DFT results

crystal  case  functional  remark  transition-state energy referenced to the vapor-phase reactant [eV]  coverage-induced shift of the transition-state energy from its clean-surface value, both relative to the gas phase [eV]
cleavage of SiH2Cl2* into SiH2Cl* + Cl* on a NiSi2(111) slab terminated by Si and pre-covered by 7.8 CO per nm²  slab cell with a surface area of 1.15 nm²  r²SCAN+rVV10//rev-vdW-DF2  the same calculation in rev-vdW-DF2 missed its lab check on clean surfaces' barriers; the layer has a lower arrangement that the search missed; counts from the reactant's rearranged layer; the top may be too high, as its layer is in a higher form than the reactant's; the layer is metastable  0.13  -0.18